Formula	Symmetry	Method	Remark	Highest-frequency Γ mode without LO–TO splitting [cm⁻¹]
ordered BeTe0.6Se0.4	I-4m2	r²SCAN	without LO-TO splitting	561
MnVF5	C2/c	r2SCAN+U	without LO-TO splitting	605
Ga2AlTe3	C2/m	r2SCAN+rVV10	without LO-TO splitting	371
Sr2FeTaO6	Fm-3m	r2SCAN+U	has imaginary modes; without LO-TO splitting	865
Rb2RuO4	Pnma	r²SCAN	has imaginary modes; without LO-TO splitting	854
Na3SnSi3O9F	C2/m	r²SCAN	without LO-TO splitting	1112
AgPtIrO6	P-31c	r²SCAN	without LO-TO splitting	642
Ca5Al2P6	Pbam	r²SCAN	without LO-TO splitting	448
Ruddlesden-Popper Sr2ZrO4	-	r²SCAN	without LO-TO splitting	593
IrSF	P3m1	r2SCAN+rVV10	without LO-TO splitting	473
Nb2CS2	R-3m	r2SCAN+rVV10	without LO-TO splitting	569
Ba5O(PO4)3	P63/m	r²SCAN	without LO-TO splitting	1071
AuSb2Xe2F12	P-1	r2SCAN+rVV10	without LO-TO splitting	676
CaW2O6	C2/m	r2SCAN+U	without LO-TO splitting	764
Tl6TeO6	R-3	r²SCAN	without LO-TO splitting	634
LuTiO3Cl	C2/m	r²SCAN	without LO-TO splitting	765